{"compound": "Rh3PtGa2", "space_group": "P2/m", "system": "neutral Rh vacancy (12-fold site), 24-atom cell", "method": "PBEsol", "density of states within about 0.4 eV of the Fermi energy [states/eV per atom]": 0.721}